Calculated properties

crystal  symmetry  theory  bulk modulus B [GPa]  experimental value
ZrSiO4  I41/amd  r²SCAN  226  bulk modulus 227 GPa (zircon, single crystal, 298 K, assumed K' of 6.5; data considered anomalous, high-pressure X-ray diffraction)
Mn6Co3Sn7  R-3m  r²SCAN  63  -
V₃MoO₆  #146  r²SCAN+U  216  -
LiBaSr₂Sc₂GaAs₂O₅  #119  r²SCAN  86  -